Calculated properties

- TiW4 (R-3m): PET-OMat-S (machine-learned potential) (remark: without LO-TO splitting) maximum zone-center phonon frequency (no LO-TO splitting) 277 cm⁻¹